Within a tunnelling model on r2SCAN (VASP, relaxed), B substituting for Ge in atomic layer 1 (site 6, coordinated by 1 Ti, 1 Ge and 2 Si) in wide sample 6 of the interface between Si0.5Ge0.5 and amorphous Ti0.50(Si,Ge)0.50 is found to have a common logarithm of the specific contact resistance ρc in Ω·cm² of -9.17.